Computed values

When CsRbGeF6 [P312] is calculated with HSE06, the theoretical lowest direct bandgap is 8.04 eV and the theoretical band gap including spin-orbit coupling is 8.03 eV.

We ran r2SCAN on tetragonal Au3Ba6N2 [No. 139] and found that its R(450 nm) is 17 %, its R(550 nm) is 31 %, its R(633 nm) is 29 % and its R(650 nm) is 31 %.

We ran r2SCAN on orthorhombic Rh2YB2 [No. 70] and found that its E_form is -0.76 eV atom⁻¹.

We ran r2SCAN+rVV10 on tetragonal AlZnSb2 [No. 122] and found that its product of resistivity and electron mean free path along the least favourable axis is 18.6 ×10⁻¹⁶ Ω m².

When Y4Ru3Pd [P4/mmm] is calculated with r2SCAN, the spectral extent of optical hyperbolicity is 0.00 eV and the average interband ε₂ between 800 and 2500 nm is 27.

We ran HSE06 on tetragonal TcTl2ClF5 [No. 107] and found that its theoretical lowest direct bandgap is 3.94 eV.

We ran r2SCAN on Rh4IrGa5 [P4/mmm] and found that its CIE 1976 lightness is 74, its color coordinate a* is -2, its CIELAB b* is -1 and its C*_ab is 3.

We ran r2SCAN on tetragonal SnRh12Ti3 [No. 123] and found that its imaginary dielectric function ε_2 (interband only) at 3 eV is 25 and its imaginary dielectric function ε_2 (interband only) at 5 eV is 7.1.

When hexagonal KCrO2 (potassium chromite) [No. 194] is calculated with r2SCAN+U, the average on-site plus induced spin moment μ_s per Cr is 3 μB.

When rhombohedral SnMnNi2O6 [No. 146] is calculated with r2SCAN+U, the μ_0M_s is 0.34 T.

We ran r2SCAN on cubic GaCu6Ca12 [No. 204] and found that its E_form is -0.08 eV atom⁻¹.

We ran r2SCAN on tetragonal GaCu3Sr2Ge4 [No. 115] and found that its imaginary dielectric function ε_2 (interband only) at 3 eV is 13 and its imaginary dielectric function ε_2 (interband only) at 5 eV is 8.0.